Simulation summary

| compound | space group | system | method | remark | V/N [Å3/atom] |
|---|---|---|---|---|---|
| B5P2Bi2Sb | R3m, no. 160 | (11-20) biaxial strain, ε = -2.4% | r2SCAN | - | 15.8 |
| CsRbAgBi | P21/m, no. 11 | - | PBEsol | - | 40.1 |
| WCd6 | Fm-3m, no. 225 | - | LDA | - | 20.0 |
| Sc2TiN3 | Cmcm, no. 63 | - | r2SCAN | - | 10.6 |
| CS2 | Cmce, no. 64 | at a pressure of 4 GPa | LDA | - | 18.1 |
| MoNi7 | Fm-3m, no. 225 | (001) biaxial strain, ε = -4.5% | EAM (force field) | - | 11.1 |
| Sr6TaO8 | Fm-3m | - | SevenNet-l3i5 (machine-learned potential) | - | 18.0 |
| PbSn5Te6 | C2/m, no. 12 | - | TM | doubtful: the cell isn't fully relaxed | 31.5 |
| RuNiCu5Al | Pmm2, no. 25 | at a pressure of 8 GPa | optPBE-vdW | - | 11.9 |
| CsK2AsO4 | I-42m, no. 121 | -1% uniaxial strain parallel to [110] | r2SCAN | - | 20.2 |
| Mg2GeSiO6 | Cc | +1.2% uniaxial strain along [001] | r2SCAN | - | 10.6 |
| V2Pt3Zn | P4/mmm, no. 123 | (110) biaxial strain, ε = +1.6% | PBEsol | - | 14.0 |
| LuBiO4 | P21/c, no. 14 | -1% uniaxial strain parallel to [001] | r2SCAN | - | 13.0 |
| Ta2Re | I4/mmm | - | MS-PBEl | - | 16.5 |
| Ba2InSbO6 | P4/mmm, no. 123 | - | PBEsol | - | 14.4 |
| C16H10ZnN4S4 | C2, no. 5 | (010) biaxial strain, ε = +1% | rVV10 | - | 12.0 |